Simulation summary

Compound & Symmetry & Functional & Result \\
\hline
ordered Rb$_{0.5}$Li$_{1.5}$O & C2/m & DFT-r2SCAN & density 3.21 g/cm3; ΔE vs. competing phases 49 meV/atom; E$_{coh}$ 3.56 eV atom⁻¹ \\
FFeMoO$_4$ & C2/c & PBE+U & density 3.54 g/cm3 \\
HgMn$_3$Te$_4$ & I$\bar{4}$2m & DFT-HSE06 & calculated E$_{gap}$ 2.02 eV \\
CuF$_4$Li$_2$ & Cmce & constrained RPA (on PBEsol's bands without spin) & Hubbard parameter U of the frontier d bands in the constrained random-phase approximation 4.6 eV; J$_H$ (cRPA, frontier d bands) 0.57 eV; frontier d-band interaction-to-bandwidth ratio U/W (cRPA) 2.56; ratio (cost of electron transfer between two ions)/(orbital broadening by hopping) 2.39 \\